First-principles data

crystal & case & theory & remark & electronic energy of the product complex relative to the separated reactants [kJ/mol] \\
\hline
the aqueous cleavage of the Si-O bond of Si(CH2SiH3)(OH)2-OSiH3 (a cluster model of a low-k film or a silane's monolayer) by H3PO4 & 3 further explicit waters, etchant at 1 mol/L, associative path & ωB97M-V/SMD//B3LYP-D4 & this method missed its lab check & -46.2 \\
bond-breaking attack by two HF on the Si–O bond of the low-k SiOCH model cluster Si(CH$_3$)(OH)$_2$–OSiH$_3$ in water & microsolvated by 3 additional H2O, c(preassociated etchant) = 1 mol/L, associative path & ωB97M-V/SMD//B3LYP-D4 & this method missed its lab check & -55.9 \\
aqueous-phase H$_3$PO$_4$ attack that cleaves the Y–O bond of the Y-silicate model cluster Y(OH)$_2$(H$_2$O)-OSi(OH)$_3$ & 3 additional explicit water molecules, 1 M etchant, pathway in which the metal first binds the incoming group & ωB97M-V/SMD//B3LYP-D4 & this method missed its lab check; includes the metal's uptake of water; the metal may hold too few waters; forms with a further bridge, which can be much lower, were left out & -183.9 \\
reaction of HF with Ge(OH)$_3$–OGeH$_3$ (model compound for GeO$_2$) that cleaves the Ge–O linkage in aqueous solution & associative pathway, 3 additional explicit waters, etchant concentration 1 mol/L & ωB97M-V/SMD//B3LYP-D4 & this method missed its lab check & -45.3 \\
aqueous hydrolysis of the silicon–nitrogen bond by H2O in silicon nitride modeled as the Si(NHSiH$_3$)(OH)$_2$-NHSiH$_3$ cluster & associative mechanism, in pure water, 3 extra water molecules treated explicitly & ωB97M-V/SMD//B3LYP-D4 & this method missed its lab check & -65.4 \\
the aqueous cleavage of the Hf-O bond of Hf(OH)3-OY(OH)2(H2O) (a cluster model of doped or mixed HfO2) by HF with H3O⁺ & 3 further explicit waters, etchant at 1 mol/L, its parts already together, a path on which the metal first binds the new group & ωB97M-V/SMD//B3LYP-D4 & this method missed its lab check; includes the metal's uptake of water; the metal may hold too few waters; forms with a further bridge, which can be much lower, were left out & -277.2 \\
reaction of HBr with Ge(OH)$_3$–OGe(OH)$_3$ (model compound for GeO$_2$) that cleaves the Ge–O linkage in aqueous solution & microsolvated by 3 additional H2O, c(preassociated etchant) = 1 mol/L, associative path & ωB97M-V/SMD//B3LYP-D4 & this method missed its lab check & -56.0 \\
the aqueous cleavage of the Ge-F bond of Ge(OH)3-F by water & 3 further explicit waters, in pure water, associative path & ωB97M-V/SMD//B3LYP-D4 & this method missed its lab check & -32.3 \\
aqueous cleavage of the Si-H bond of Si(SiH3)3-H (a cluster model of silicon) by OH⁻ with N(CH3)4⁺ & microsolvated by 3 additional H2O, c(preassociated etchant) = 1 mol/L, associative path & ωB97M-V/SMD//B3LYP-D4 & this method missed its lab check & -92.0 \\
aqueous cleavage of the Si-N bond of Si(OPO(OH)2)(OH)2-NHSiH3 (a cluster model of nitride in phosphoric acid) by HF2⁻ & associative pathway, 3 additional explicit waters, etchant concentration 1 mol/L & ωB97M-V/SMD//B3LYP-D4 & this method missed its lab check & -146.1 \\
the aqueous cleavage of the Zn-O bond of Zn(OH)(H2O)2-OIn(OH)2(H2O) (a cluster model of an oxide of In, Ga, Zn or Sn, such as IGZO or ITO) by HF2⁻ & 3 further explicit waters, etchant at 1 mol/L, a path on which the metal first binds the new group & ωB97M-V/SMD//B3LYP-D4 & this method missed its lab check; includes the metal's uptake of water; the metal may hold too few waters; forms with a further bridge, which can be much lower, were left out & -90.5 \\
the aqueous cleavage of the Si-N bond of SiH(OH)2-NHSiH3 (a cluster model of silicon nitride) by F⁻ & 3 further explicit waters, etchant at 1 mol/L, associative path & ωB97M-V/SMD//B3LYP-D4 & this method missed its lab check & -69.8 \\
the aqueous cleavage of the Si-O bond of Si(OH)3-OHf(OH)3 (a cluster model of a silicate of Hf) by HF & 3 further explicit waters, etchant at 1 mol/L, associative path & ωB97M-V/SMD//B3LYP-D4 & this method missed its lab check; includes the metal's uptake of water; the metal may hold too few waters; forms with a further bridge, which can be much lower, were left out & -113.0 \\
the aqueous cleavage of the Si-N bond of Si(NH2)2F-NHSiH3 (a cluster model of silicon nitride) by HF2⁻ & no further explicit waters, etchant at 1 mol/L, associative path & ωB97M-V/SMD//B3LYP-D4 & this method missed its lab check; with so few waters the separated reactants lie too high, so the etchant seems too reactive & -101.4 \\
Si-N cleavage reaction in silicon nitride wet etching by aqueous HF$_2$⁻ (model cluster Si(NHSiH$_3$)$_2$(OH)-NHSiH$_3$) & associative pathway, 3 additional explicit waters, etchant concentration 1 mol/L & ωB97M-V/SMD//B3LYP-D4 & this method missed its lab check & -116.5 \\
the aqueous cleavage of the Al-O bond of Al(OH)2(H2O)-OSi(OH)3 (a cluster model of a silicate of Al) by HCl & 3 further explicit waters, etchant at 1 mol/L, its parts already together, a path on which the metal first binds the new group & ωB97M-V/SMD//B3LYP-D4 & this method missed its lab check; includes the metal's uptake of water; the metal may hold too few waters; forms with a further bridge, which can be much lower, were left out & -77.2 \\